Calculations on Al15AsO24 (R3) with r2SCAN meta-GGA yield a static dielectric constant of 14.7.
Calculations on MgTa2O6 (P42/mnm) with r2SCAN meta-GGA yield a static dielectric constant of 31.4. In the lab, MgTa2O6 (P42/mnm) shows a static permittivity of 30.3 (ceramic, at microwave frequency).
Calculations on Sb2SiO5 (C2/c) with r²SCAN+rVV10 yield a static dielectric constant of 17.0.
Calculations on CdIBr (P3m1) with r²SCAN+D4 yield a static dielectric constant of 8.8.
Calculations on NaAsSe2 (Cc) with r2SCAN meta-GGA yield a static dielectric constant of 8.5.
Calculations on K2CuTaO4 (P4/mmm) with r2SCAN meta-GGA yield a static dielectric constant of 44.8.
Calculations on LiBaSb (P6_3/mmc) with r2SCAN meta-GGA yield a static dielectric constant of 19.6.
Calculations on NaCuO2 (C2/m) with r2SCAN meta-GGA yield a static dielectric constant of 8.2.
Calculations on KCuTe (P6_3/mmc) with r²SCAN+rVV10 yield a static dielectric constant of 8.6.
With r2SCAN meta-GGA, we obtain for half-Heusler FeZrTe a static dielectric constant of 34.0.
Calculations on Na3TaTe4 (I-43m) with r²SCAN+rVV10 yield a static dielectric constant of 14.1.
With r2SCAN meta-GGA, we obtain for LiSrBr3 (P6_3/mmc) a static dielectric constant of 7.3.